ZnWO4 [P2/c], Si substituting for Zn, 1 in 4 by PBEsol => net spin moment of the cell 1.966 μB, largest spin moment on one atom 0.313 μB
orthorhombic Y₃Sc₂InN₆ [No. 65], (010)-oriented surface, 21.3 Å film by LDA => electron affinity 3.2 eV
orthorhombic Cu₂MnZrS₄ [No. 42], Fe at the Mn position, 1 in 4 by PBEsol => lattice constant a 7.601 Å, lattice constant b 7.620 Å, lattice constant c 10.64 Å, mean distance from the doped site to its 4 nearest neighbours 2.263 Å, change in volume per atom -0.773 %
WMoC2 [Imm2] by r2SCAN => formation energy -0.2 eV per atom